{"compound": "single rhodium solute atom on a substitutional site 4.6 Å below the (111) surface of platinum", "method": "rev-vdW-DF2", "remark": "this method missed its lab check on pure metals", "E_f(Rh_Pt) with respect to solid Rh and Pt [eV]": -0.05}